C4H8CuN2O4 (space group P21/c), at 6 GPa | vdW-DF-cx | net magnetic moment μ 0.05 Bohr magnetons per atom
tetragonal ZrFeZn5 (space group P4/mmm) | PBEsol+SOC | net magnetic moment μ 0.30 Bohr magnetons per atom
rhombohedral CoPd5 (space group R32) | PBEsol+SOC | net magnetic moment μ 0.63 Bohr magnetons per atom
rhombohedral ZnMoF6 (space group R-3) | DFT (LDA) | net magnetic moment μ 0.25 Bohr magnetons per atom
tetragonal RuTiTaO6 (space group P42nm) | DFT-r2SCAN | net magnetic moment μ 0.11 Bohr magnetons per atom
monoclinic Mn2Fe5Pt3 (space group P2/m), constrained to the Mn2Fe5Ni3 lattice | PBEsol+SOC (remark: doubtful) | net magnetic moment μ 0.45 Bohr magnetons per atom
TiNb3S4Se4 (space group P3m1), at 6 GPa | rVV10 | net magnetic moment μ 0.06 Bohr magnetons per atom
tetragonal Ca3Fe2O5Br2 (space group I4/mmm), (001)-plane biaxial strain: -4.5% | DFT (LDA) | net magnetic moment μ 0.56 Bohr magnetons per atom
cubic MnZnSc4Se8 (space group F-43m) | PBEsol+U | net magnetic moment μ 0.36 Bohr magnetons per atom
NpSO5, two-dimensional crystal, under an in-plane biaxial strain of +2.4% | N12 | net magnetic moment μ 0.14 Bohr magnetons per atom
tetragonal MnN (space group I4/mmm), (001)-plane biaxial strain: +2% | DFT-HSE06 | net magnetic moment μ 0.00 Bohr magnetons per atom
orthorhombic PtNO2F6 (space group Cmmm), under uniaxial strain of -0.8% in the [010] direction | r2SCAN+D3(BJ) | net magnetic moment μ 0.10 Bohr magnetons per atom